Calculated properties

gaseous AlH2(NHtBu) (name: (tert-butylamido)dihydridoaluminium) was studied in binary-encounter-Bethe (BEB) theory on G0W0 levels//ωB97X-D3(BJ) (remark: not checked against measurements), where its energy of the electron-impact ionisation cross-section maximum equals 70 eV.
gaseous MgCp(OtBu) (name: (tert-butoxo)(cyclopentadienyl)magnesium) was studied in binary-encounter-Bethe (BEB) theory on Hartree-Fock orbitals with an ωB97M-V threshold (remark: not checked against measurements), where its energy of the electron-impact ionisation cross-section maximum equals 74 eV.
Within binary-encounter-Bethe (BEB) theory on G0W0 levels//ωB97X-D3(BJ), gaseous MgClBr (name: bromochloromagnesium) (remark: not checked against measurements) is found to have an energy of the electron-impact ionisation cross-section maximum of 60 eV.
Within binary-encounter-Bethe (BEB) theory on G0W0 levels//ωB97X-D3(BJ), gaseous TeMe(OSiMe3) (name: methyl(trimethylsiloxo)tellurium) (remark: not checked against measurements) is found to have an energy of the electron-impact ionisation cross-section maximum of 68 eV.
gaseous Zn(MeCp)2 (name: bis(methylcyclopentadienyl)zinc) was studied in binary-encounter-Bethe (BEB) theory on G0W0 levels//ωB97X-D3(BJ) (remark: not checked against measurements), where its energy of the electron-impact ionisation cross-section maximum equals 74 eV.
gaseous Zn(NEt2) (name: (diethylamido)zinc) was studied in binary-encounter-Bethe (BEB) theory on G0W0 levels//ωB97X-D3(BJ) (remark: not checked against measurements), where its energy of the electron-impact ionisation cross-section maximum equals 76 eV.
Within binary-encounter-Bethe (BEB) theory on G0W0 levels//ωB97X-D3(BJ), gaseous B(SH)3 (name: tris(sulfanyl)borane) (remark: not checked against measurements) is found to have an energy of the electron-impact ionisation cross-section maximum of 62 eV.
gaseous Sn(dmamp)2 (name: bis(1-dimethylamino-2-methyl-2-propoxo)tin) was studied in binary-encounter-Bethe (BEB) theory on G0W0 levels//ωB97X-D3(BJ) (remark: not checked against measurements), where its energy of the electron-impact ionisation cross-section maximum equals 73 eV.
Within binary-encounter-Bethe (BEB) theory on G0W0 levels//ωB97X-D3(BJ), gaseous SiCl3(hfac) (name: trichloro(hexafluoroacetylacetonato)silane) (remark: not checked against measurements) is found to have an energy of the electron-impact ionisation cross-section maximum of 92 eV.
Within binary-encounter-Bethe (BEB) theory on G0W0 levels//ωB97X-D3(BJ), gaseous GaEt3 (name: triethylgallium (TEGa)) (remark: not checked against measurements) is found to have an energy of the electron-impact ionisation cross-section maximum of 72 eV.
Within binary-encounter-Bethe (BEB) theory on G0W0 levels//ωB97X-D3(BJ), gaseous GaBr3(CO) (name: tribromo(carbonyl)gallium) (remark: not checked against measurements) is found to have an energy of the electron-impact ionisation cross-section maximum of 68 eV.
Within binary-encounter-Bethe (BEB) theory on G0W0 levels//ωB97X-D3(BJ), gaseous GeH(NMe2) (name: (dimethylamido)hydridogermanium) (remark: not checked against measurements) is found to have an energy of the electron-impact ionisation cross-section maximum of 66 eV.
gaseous Zn(MeCp) (name: (methylcyclopentadienyl)zinc) was studied in binary-encounter-Bethe (BEB) theory on G0W0 levels//ωB97X-D3(BJ) (remark: not checked against measurements), where its energy of the electron-impact ionisation cross-section maximum equals 74 eV.
gaseous BaMe2 (name: dimethylbarium) was studied in binary-encounter-Bethe (BEB) theory on G0W0 levels//ωB97X-D3(BJ) (remark: not checked against measurements; too low, as an outer core shell is left out), where its energy of the electron-impact ionisation cross-section maximum equals 52 eV.
Within binary-encounter-Bethe (BEB) theory on G0W0 levels//ωB97X-D3(BJ), gaseous ZnMe2(PMe3) (name: dimethyl(trimethylphosphine)zinc) (remark: not checked against measurements) is found to have an energy of the electron-impact ionisation cross-section maximum of 75 eV.
Within binary-encounter-Bethe (BEB) theory on G0W0 levels//ωB97X-D3(BJ), gaseous POBr3 (name: tribromooxophosphorus) (remark: not checked against measurements) is found to have an energy of the electron-impact ionisation cross-section maximum of 68 eV.
gaseous SiMe(OH)3 (name: trihydroxy(methyl)silane) was studied in binary-encounter-Bethe (BEB) theory on G0W0 levels//ωB97X-D3(BJ) (remark: not checked against measurements), where its energy of the electron-impact ionisation cross-section maximum equals 85 eV.
Within binary-encounter-Bethe (BEB) theory on Hartree-Fock orbitals with an ωB97M-V threshold, gaseous AsCl2(hmds) (name: (bis(trimethylsilyl)amino)dichloroarsine) (remark: not checked against measurements) is found to have an energy of the electron-impact ionisation cross-section maximum of 72 eV.
gaseous Al(OMe)2 (name: dimethoxoaluminium) was studied in binary-encounter-Bethe (BEB) theory on G0W0 levels//ωB97X-D3(BJ) (remark: not checked against measurements), where its energy of the electron-impact ionisation cross-section maximum equals 76 eV.
gaseous CHFClBr (name: bromochlorofluoromethane) was studied in binary-encounter-Bethe (BEB) theory on G0W0 levels//ωB97X-D3(BJ) (remark: not checked against measurements), where its energy of the electron-impact ionisation cross-section maximum equals 76 eV.
Within binary-encounter-Bethe (BEB) theory on G0W0 levels//ωB97X-D3(BJ), gaseous MgH(iPr) (name: hydrido(isopropyl)magnesium) (remark: not checked against measurements) is found to have an energy of the electron-impact ionisation cross-section maximum of 63 eV.
gaseous GaMeCl2 (name: dichloro(methyl)gallium) was studied in binary-encounter-Bethe (BEB) theory on G0W0 levels//ωB97X-D3(BJ) (remark: not checked against measurements), where its energy of the electron-impact ionisation cross-section maximum equals 72 eV.
gaseous HiPr-fmd (name: N,N'-diisopropylformamidine) was studied in binary-encounter-Bethe (BEB) theory on G0W0 levels//ωB97X-D3(BJ) (remark: not checked against measurements), where its energy of the electron-impact ionisation cross-section maximum equals 74 eV.
Within binary-encounter-Bethe (BEB) theory on G0W0 levels//ωB97X-D3(BJ), gaseous POBr2 (name: dibromooxophosphorus) (remark: not checked against measurements) is found to have an energy of the electron-impact ionisation cross-section maximum of 69 eV.
Within binary-encounter-Bethe (BEB) theory on G0W0 levels//ωB97X-D3(BJ), gaseous ZnEt(OiPr) (name: ethyl(isopropoxo)zinc) (remark: not checked against measurements) is found to have an energy of the electron-impact ionisation cross-section maximum of 81 eV.
gaseous CaO (name: calcium monoxide) was studied in binary-encounter-Bethe (BEB) theory on G0W0 levels//ωB97X-D3(BJ) (remark: not checked against measurements), where its energy of the electron-impact ionisation cross-section maximum equals 53 eV.
gaseous AlCl2(OPh) (name: dichloro(phenoxo)aluminium) was studied in binary-encounter-Bethe (BEB) theory on G0W0 levels//ωB97X-D3(BJ) (remark: not checked against measurements), where its energy of the electron-impact ionisation cross-section maximum equals 72 eV.
Within binary-encounter-Bethe (BEB) theory on G0W0 levels//ωB97X-D3(BJ), gaseous PCl2(SH) (name: dichloro(sulfanyl)phosphine) (remark: not checked against measurements) is found to have an energy of the electron-impact ionisation cross-section maximum of 64 eV.
Within binary-encounter-Bethe (BEB) theory on G0W0 levels//ωB97X-D3(BJ), gaseous i-Si4H10 (name: isotetrasilane) (remark: not checked against measurements) is found to have an energy of the electron-impact ionisation cross-section maximum of 56 eV.
Within binary-encounter-Bethe (BEB) theory on G0W0 levels//ωB97X-D3(BJ), gaseous S(NHMe)(NEtMe) (name: (ethylmethylamido)(methylamido)sulfur) (remark: not checked against measurements) is found to have an energy of the electron-impact ionisation cross-section maximum of 72 eV.
Within binary-encounter-Bethe (BEB) theory on G0W0 levels//ωB97X-D3(BJ), gaseous [LiCl]2 (name: lithium chloride dimer) (remark: not checked against measurements) is found to have an energy of the electron-impact ionisation cross-section maximum of 60 eV.
Within binary-encounter-Bethe (BEB) theory on G0W0 levels//ωB97X-D3(BJ), gaseous ZnBr (name: zinc monobromide) (remark: not checked against measurements) is found to have an energy of the electron-impact ionisation cross-section maximum of 64 eV.